Computed values

| formula | symmetry | method | calculated Kane energy of the transition across the least direct gap [eV] | calculated height of the onset of absorption above the band gap [eV] |
|---|---|---|---|---|
| Cs2InBiH2 | Imm2, no. 44 | r2SCAN+rVV10 | 0.25 | 0.12 |